When substitutional aluminum on the magnesium site in As2 Mg2 Sr1 (#164) is calculated with HSE (remark: further charges may be stable), the donor level (+/0) above E_v is 1.92 eV and the donor level (+/0) below E_c is 0.03 eV.
We ran r²SCAN with HSE06 band edges on a missing dysprosium atom in Bi2 Dy1 I1 O4 (#123) (remark: 4f levels left out) and found that its triple acceptor level (2-/3-) above E_v is 0.50 eV and its triple acceptor level (2-/3-) below E_c is 1.67 eV.
When an oxygen interstitial in A-type lanthanum oxide is calculated with HSE (remark: the host may rearrange around O_i(+2)), the transition level (2+/0) above E_v is 0.82 eV and the transition level (2+/0) below E_c is 4.48 eV.
We ran HSE on O on S's site in Cu2S (P43212) and found that its transition level (0/2-) above E_v is 1.60 eV and its transition level (0/2-) below E_c is 0.14 eV.
When interstitial N in diamond cubic Si (Fd-3m) is calculated with r²SCAN with HSE06 band edges, the donor level (+/0) above E_v is 0.53 eV, the donor level (+/0) below E_c is 0.62 eV, the acceptor level (0/-) above E_v is 0.93 eV and the acceptor level (0/-) below E_c is 0.22 eV. In experiments on Si (Fd-3m), the defect level below the conduction band is 0.142 eV (for N, donor, ion implanted at 625 C, possibly interstitial N).
When Sc on Si's site next to interstitial C in 4H-SiC (P63mc) is calculated with r²SCAN, the donor level (+/0) above E_v is 1.21 eV, the acceptor level (0/-) above E_v is 1.69 eV and the double acceptor level (-/2-) above E_v is 2.29 eV.
When a missing gallium atom adjacent to substitutional oxygen on the nitrogen site in gallium nitride is calculated with r²SCAN, the donor level (+/0) above E_v is 0.23 eV, the acceptor level (0/-) above E_v is 0.99 eV and the double acceptor level (-/2-) above E_v is 1.36 eV.
We ran HSE on a tantalum interstitial in hexagonal perovskite Ba5Ta4O15 (remark: further charges may be stable) and found that its transition level (5+/3+) above E_v is 3.32 eV and its transition level (5+/3+) below E_c is 1.21 eV.
We ran HSE on substitutional nitrogen on the oxygen site in Mg4 O9 Sb2 (#165) (6f position, fractional coordinates 0.29, 0, 0.25) and found that its donor level (+/0) above E_v is 0.85 eV, its donor level (+/0) below E_c is 3.97 eV, its acceptor level (0/-) above E_v is 2.44 eV and its acceptor level (0/-) below E_c is 2.38 eV.
We ran r²SCAN with HSE06 band edges on substitutional fluorine on the oxygen site in Bi1 Cu2 La1 O2 Se2 (#99) and found that its donor level (+/0) above E_v is 1.01 eV and its donor level (+/0) below E_c is 0.00 eV.
We ran HSE on Cu on Ga's site in La2CuGaSe5 (Cmc21) (remark: further charges may be stable) and found that its double acceptor level (-/2-) above E_v is 0.73 eV and its double acceptor level (-/2-) below E_c is 0.67 eV.
We ran r²SCAN+rVV10 with HSE06 band edges on a missing antimony atom in Ge1 Sb4 Se7 (#164) (2d position, fractional coordinates 1/3, 2/3, 0.15) and found that its acceptor level (0/-) above E_v is 0.00 eV, its acceptor level (0/-) below E_c is 0.39 eV, its double acceptor level (-/2-) above E_v is 0.00 eV, its double acceptor level (-/2-) below E_c is 0.38 eV, its triple acceptor level (2-/3-) above E_v is 0.01 eV and its triple acceptor level (2-/3-) below E_c is 0.38 eV.
When substitutional yttrium on the zirconium site adjacent to substitutional magnesium on the zirconium site in monoclinic zirconia (#14) is calculated with HSE (remark: the host may rearrange around Mg_Zr–Y_Zr(+2); the host may rearrange around Mg_Zr–Y_Zr(+1)), the double donor level (2+/+) above E_v is 0.24 eV and the double donor level (2+/+) below E_c is 4.97 eV.
When copper at an interstitial site adjacent to substitutional tin on the hafnium site in baddeleyite-type hafnium oxide is calculated with r²SCAN, the triple donor level (3+/2+) above E_v is 0.36 eV, the double donor level (2+/+) above E_v is 1.70 eV and the transition level (+/-) above E_v is 3.40 eV.
We ran r²SCAN with HSE06 band edges on substitutional fluorine on the oxygen site in strontium titanate (#167) (remark: By its imaginary polar vibration the perfect crystal would distort at 0 K, and these numbers are for the undistorted form) and found that its donor level (+/0) above E_v is 3.40 eV and its donor level (+/0) below E_c is 0.00 eV.
When hydrogen at an interstitial site adjacent to a missing hafnium atom in hafnium silicate (#141) is calculated with r²SCAN, the transition level (-/3-) above E_v is 0.97 eV.
When hydrogen at an interstitial site in burpalite (Na2CaZrSi2O7F2) is calculated with r²SCAN with HSE06 band edges, the transition level (+/-) above E_v is 4.51 eV and the transition level (+/-) below E_c is 2.22 eV.
When a phosphorus interstitial in Na1 P1 Zn1 (#129) is calculated with HSE, the transition level (+/-) above E_v is 0.78 eV and the transition level (+/-) below E_c is 0.99 eV.
When Cd vacancy in Hg2CdZnS4 (I-42m) is calculated with HSE, the transition level (4+/2+) above E_v is 0.42 eV, the transition level (4+/2+) below E_c is 0.95 eV, the transition level (2+/0) above E_v is 0.76 eV, the transition level (2+/0) below E_c is 0.61 eV, the transition level (0/2-) above E_v is 0.81 eV and the transition level (0/2-) below E_c is 0.56 eV.
We ran DD-RSH-CAM on a missing cesium atom in Ba3 Cs2 Cu2 S10 Sb2 (#12) and found that its double acceptor level (-/2-) above E_v is 2.64 eV and its double acceptor level (-/2-) below E_c is 0.45 eV.
We ran HSE on Li on Hg's site in Cu2HgSiSe2S2 (Fmm2) and found that its acceptor level (0/-) above E_v is 0.04 eV and its acceptor level (0/-) below E_c is 1.28 eV.
When substitutional oxygen on the nitrogen site adjacent to substitutional oxygen on the nitrogen site in beta-silicon nitride is calculated with r²SCAN (remark: the host may rearrange around O_N–O_N(-2); some electrons of O_N–O_N(-3) may be the host's own), the triple acceptor level (2-/3-) above E_v is 4.74 eV.
When substitutional fluorine on the tellurium site in Hg1 Te3 Zn2 (#9) (site at 0.14 0.09 0.39, multiplicity 4, Wyckoff letter a) is calculated with HSE, the transition level (+/-) above E_v is 0.90 eV and the transition level (+/-) below E_c is 0.54 eV.
When substitutional aluminum on the beryllium site in Be2 S3 Zn1 (#43) (site at 0 0 0.5, multiplicity 8, Wyckoff letter a) is calculated with r²SCAN with HSE06 band edges (remark: further charges may be stable), the transition level (+/-) above E_v is 3.91 eV and the transition level (+/-) below E_c is 0.19 eV.